Within r²SCAN, the (100) surface of Mg2ScCu in I4/mmm (8.9 Å film) is found to have a work function of 3.5 eV.
Within HSE12, Sc$_{5}$Si$_{2}$Te$_{2}$(110) in Cmce, No. 64 (12.9 Å thin film) is found to have a work function of 3.9 eV.